First-principles data

PBE+D3(BJ) run on ZrCl4 [P2/c] (remark: doubtful) finished: electron band mass = 3.16 m_0
GGA-PBE run on Mg₂AsI [R3m, #160], at 2 GPa finished: unit-cell parameter a = 4.394 angstrom, lattice constant c = 21.68 angstrom, ρ_calc = 3.441 g cm⁻³, mean nearest-neighbour (NN) spacing = 2.596 angstrom
r²SCAN+D3(BJ) run on NbSeS [P-3m1] finished: formation energy = -1.12 eV/atom
MS2 run on MoSSe, sheet finished: calculated E_gap = 1.74 eV